First-principles data

[PBEsol] ThPbBr₆ (space group No. 163): E_f = -1.5 eV atom⁻¹
[PET-OMat-S (machine-learned potential)] Ba₄Ca₈AlPb₃ (space group No. 8): E_f = -0.3 eV atom⁻¹
[SCAN] Cs₄Au₄I₇Br₅ (space group No. 35) (remark: doubtful: it includes the strain energy of another functional's geometry): E_f = -1.1 eV atom⁻¹
[PBEsol] CrCo (space group No. 51): E_f = 0.0 eV atom⁻¹
[LDA] LaPd₂SbP (space group No. 129) (remark: doubtful: it includes the strain energy of another functional's geometry): E_f = -1.0 eV atom⁻¹
[PBEsol] TiAlN₂ (space group No. 166): E_f = -1.5 eV atom⁻¹
[r2SCAN] Y₅Au₄Al (space group No. 123): E_f = -0.8 eV atom⁻¹
[MS2] SrZn₂Sb₂O₈ (space group No. 147): E_f = -1.7 eV atom⁻¹